Calculated properties

The initial uptake of MoCl5 after the inhibitor bis(dimethylamino)dimethylsilane (100 Pa; a full layer wherever it stays) on disordered RuO2 layer on Ru(0001), with 3.8 OH per nm² (a model of ruthenium's native oxide) versus amorphous SiO2 with 4.1 OH per nm² (partial pressure of the precursor: 10 Pa) was studied in transition-state theory on r2SCAN+rVV10 (no better than guessing on published processes) (remark: this method missed its lab check on sticking probabilities; first steps on ideal surfaces, not a film's selectivity; one patch of a glass that a learned potential made; the slab has a lower form; this approach missed its lab check on selectivity; uptake on oxidised Ru is rough), where its log10(rate on oxidised Ru / rate on SiO2) at 250 °C equals 6.8.